1. CoAl3 (R-3m), (11-20) surface, 4.2 Å film: DFT-PBEsol mean distance to the nearest neighbour 2.463 Å, distance between the film's outermost nuclei 2.976 Å, shortest distance between two atoms 2.195 Å